Formula  Case  Theory  Remark  Stable charge state for EF from EV to EC in In0.5Ga0.5As [e]
an As vacancy with added H near the interface of Al2O3 on cation-terminated In0.5Ga0.5As(001)  4.9 Å into the In0.5Ga0.5As from interface 1, the upper cation-terminated (001) face of In0.5Ga0.5As against Al2O3  TASK  one site in one model; shallow levels aren't counted  0.00